Simulation summary

A substitutional Sb impurity at the Si site in zinc-blende Ge0.5Si0.5 (ordered host, defect in charge state +1) was studied in DFT (PBEsol), where its distance from Sb to Ge (the 4 nearest Ge) equals 2.62 Å and its stretching force constant between Sb and Ge (the 4 nearest Ge) equals 6.6 eV/Å².

*CH3CH2CHC → *CH3CHCHC + *H over W(110) was studied in r2SCAN+rVV10//rev-vdW-DF2 (remark: not checked against measurements), where its reaction energy (each species adsorbed separately) equals -0.70 eV.

Cu on Ti's site in rutile TiO2 (P42/mnm) (charge +2, spin 5/2, about C1 symmetry) was studied in DD-PBE0 on HSE06 geometries (remark: a lower, rearranged state exists), where its net spin on all the Cu atoms equals 1.04 electrons, its net spin on all the O atoms equals 4.09 electrons and its net spin on all the Ti atoms equals -0.13 electrons.

Within HSE06 hybrid DFT, a vacancy of O next to a vacancy of O in HfSiO4 (I41/amd) (charge -3, spin 1/2, about C1 symmetry, nucleus: Hf with 6 O at 2.19 to 2.68 Å and 1 Hf at 3.06 Å, with the most spin) is found to have a net spin on the atom (in its Voronoi cell) of 0.436 electrons, a net s spin on the atom (in its PAW sphere) of 0.002 electrons, a net p spin on the atom (in its PAW sphere) of 0.004 electrons and a net d spin on the atom (in its PAW sphere) of 0.348 electrons.

Within HSE06 on r2SCAN+rVV10 geometries, rock salt AlN with Y on 8.33% of the cation sites (stress-free, one quasi-random Al44Y4N48 cell) (remark: the same calculation in r2SCAN+rVV10 missed its lab check) is found to have an energy relative to the wurtzite phase of 328.3 meV per formula unit.

Within r2SCAN meta-GGA, the Mo–vacancy pair moving on the Al sublattice in aluminum (Fm-3m) (path: the lowest for long-range travel) is found to have a migration barrier of 2.50 eV.

An O atom (of a hydroxyl; neighbours Ga at 2.03 Å (which has 5 O), Ga at 2.05 Å (5 O), Zn at 2.22 Å (5 O); H at 0.981 Å; 0.98 Å from the defect) at interstitial H (charge +1; as a hydroxyl; nearest metals Ga at 2.4 Å, Ga at 2.4 Å, Zn at 2.4 Å, Ga at 2.7 Å and Zn at 2.9 Å) in amorphous mixed oxide of indium, gallium and zinc in the atomic proportions 1:2:1 was studied in r2SCAN with a full core hole (remark: such values missed their lab check; a learned potential made the glass), where its shift of the onset of the O K-edge absorption (relative to the same atom without the defect) equals 1.84 eV and its shift of the centroid of the O K-edge absorption (relative to the same atom without the defect) equals 0.47 eV.

Within transition-state theory on rev-vdW-DF2//r2SCAN+rVV10, the reaction MoCl5 → MoCl4* + Cl* at a full inhibitor layer of aniline (bound by aniline + OH* → C6H6N* + H2O; 4.5 per nm²) on a-Al2O3 slab with 7.2 surface OH per nm² (1.11 nm² supercell, gas pressure 10 Pa) (remark: not checked against measurements; a structure isn't fully relaxed; from a constrained structure, not a true saddle; one patch of a glass that a learned potential made; the final products' energy is unknown; the slab has a lower form; with estimated vibrations) is found to have a log10 of the net rate per site in s⁻¹, ignoring competing reactions (250 °C) of -36.7, a log10 of the net rate per site in s⁻¹, ignoring competing reactions (400 °C) of -29.1 and a log10 of the net rate per site in s⁻¹, ignoring competing reactions (550 °C) of -24.2.